Computed values

ZnLi₂O₂ (Fdd2, No. 43)
functional: r2SCAN meta-GGA
density: 3.79 g/cm^3
energy relative to competing phases: 40 meV atom⁻¹
energy of cohesion: 3.89 eV/atom

Ni₃Tl₂S₄ (Fddd, No. 70)
functional: DFT (PBE)
density: 6.06 g/cm^3
energy relative to competing phases: -17 meV atom⁻¹
energy of cohesion: 3.79 eV/atom

LaMnCoSiC (C2/m)
functional: a learned potential, on a structure that the potential relaxed and DFT didn't
volume after relaxation with a machine-learning interatomic potential instead of DFT: 14.76 A^3/atom
MLIP formation energy (MLIP-relaxed structure, no DFT relaxation): -0.407 eV/atom
ML-potential decomposition energy (negative if stable, structure relaxed by the potential and not by DFT): 55 meV atom⁻¹

FeMn₂AgSe₄ (P4̄2m, No. 111)
functional: r2SCAN meta-GGA
density: 4.96 g/cm^3
energy relative to competing phases: 61 meV atom⁻¹
energy of cohesion: 3.58 eV/atom